First-principles data

DD-r²SCAN run on monoclinic HfO₂ (space group P2₁/c, No. 14), Pd replacing Hf (PdHf), total magnetization (μB): 1 for q = -3, 0 for q = -4 (remark: it has rearranged away from the named sites; a lower electronic state was found; one vibration describes it poorly; such barriers missed their lab check, and real ones can be far lower) finished: classical barrier for electron capture at charge state -3 (configuration-coordinate diagram) = 0.49 eV, ΔEb for e⁻ capture (Marcus), initial charge state -3 = 0.09 eV